Computed values

1. underdense amorphous InGaZnO4 of density 5.24 g/cm³, O atom (neighbours Ga at 1.83 Å (which has 4 O), Zn at 2.03 Å (4 O), In at 2.10 Å (5 O)), defect-free quenched configuration #1, spectral broadening 1 eV, measured ZnO peak used as the energy calibration standard: r2SCAN with a full core hole (remark: such values missed their lab check; a learned potential made the glass) O K-edge XANES onset energy at σ = 0.25 Mb 531.73 eV, center of gravity of the O K-edge absorption from 528 to 548 eV 538.43 eV, O K-edge NEXAFS peak position (1st of 3) 533.7 eV, hν at the 2nd of 3 O K-edge absorption maxima 536.5 eV, energy of the 3rd of 3 peaks in the O K-edge XAS spectrum 543.4 eV